Calculated properties

Crystal & Space group & System & Functional & Remark & Result \\
\hline
isolated S adatom on Zr(0001) & - & - & transition-state theory on PBEsol & the same calculation in r2SCAN+rVV10 missed its lab check on barriers; the prefactor is assumed, and may be tenfold off & jump rate per path along the easiest diffusion direction at 25 °C 5.4e+10 s⁻¹; jump rate per path along the easiest diffusion direction at 100 °C 1.7e+11 s⁻¹ \\
alpha-quartz silica & P3_221 & complex of Na at an interstitial site and a Sn-for-Si substitution, in its lowest form at each charge & hybrid DFT (HSE06) & not checked against measurements & (+1/0) defect level above the top of the valence band 4.81 eV \\
amorphous In-Ga oxide (In:Ga = 1:1) & - & O atom (bonded to 2 In and 2 Ga; to 2 In and 1 Ga without the defect; 3.44 Å from the defect) at an O vacancy with one H 3.3 Å away (charge -1; as H on metal; the missing O was bonded to 1 In and 2 Ga; the metals nearest to the vacant site are In at 1.5 Å, Ga at 1.7 Å, Ga at 2.7 Å, Ga at 3.5 Å and In at 3.7 Å) & HSE06 on r²SCAN geometries & such values missed their lab check; a learned potential made the glass; metals trap two of the electrons, and in HSE06 such forms are almost never as stable as charge +1 & ¹⁷O quadrupole coupling constant (C_Q) -2.45 MHz \\
porous OSG (SiCOH) with CH3/Si = 2/3 (Si27C18O45H54 cell) & - & reaction Si-CH3 + HBr → Si-Br + CH4 of one molecule with one Si-CH3 bond, at one 1.84 Å bond picked for a low transition state, with the attacked Si bonded to 3 O and 1 C, and the leaving C to 3 H and 1 Si at angles of 111°, 111° and 111° to the bond & r²SCAN+rVV10 & this method missed its lab check on reaction energies; the glass is a bond-switching model & E_products − E_reactants (free molecule and empty glass as reactants, byproduct removed to the gas phase) -1.04 eV \\
the reaction CHN(C)CHCHN* → CHCHN* + CHNC* on Co/Si-terminated CoSi2(110) & - & - & harmonic transition-state theory on rev-vdW-DF2 & this method missed its lab check on barriers; the surface itself rearranges; the barrier may be far too high, as the path may not begin at the reactant's lowest pose & log10(kf/s⁻¹) at 200 °C 6.3; log10(kf/s⁻¹) at 300 °C 7.6; log10(kf/s⁻¹) at 400 °C 8.5 \\
Si2Cl6 adsorbate on a bare m-HfO2(001) slab & - & coverage 0.95 per nm², reacted: split into Si2Cl4 (on O) and 2 × Cl (on Hf), 2 Si-Cl bonds opened & HSE06-D3//r²SCAN+rVV10 & not checked against measurements; the surface is metastable, as it has a lower form; other products may be lower & reactive adsorption energy relative to the gas-phase molecule (negative = exothermic) -5.45 eV \\
clean (0001) surface of cobalt & - & C atom (in CO; bonded to O, and to Co of the surface) of the adsorbed product of the step CCTBA → CO* + C11H10Co2O5* (CCTBA dissociates at its Co-C bond), coverage 1.19 per nm² & r²SCAN ΔSCF on r²SCAN+rVV10 geometries & its lab check passed, but had no case like this; the product may have lower forms & binding energy of the C 1s photoemission line (zero at the Fermi level, calibrated using one measured line) 285.68 eV \\
amorphous Ga-Zn-O with Ga:Zn = 1:5 & - & O atom (bonded to 1 Ga and 3 Zn; 3.22 Å from the defect) at interstitial H (charge -1; as a hydroxyl; nearest metals Zn at 2.3 Å, Zn at 2.5 Å, Zn at 2.8 Å, Zn at 3.0 Å and Zn at 3.4 Å) & DFT (r2SCAN) & not checked against measurements; a learned potential made the glass; metals trap two of the electrons, and in HSE06 such forms are almost never as stable as charge +1; includes a lasting rearrangement of the glass; without the cell's charged background, about 0.2 eV higher per unit of positive charge; with the core hole its sign may differ & O 1s binding energy shift without final-state effects, relative to the O average in the defect-free film 0.20 eV; initial-state O 1s core-level binding energy shift relative to the same atom in the defect-free structure -0.02 eV \\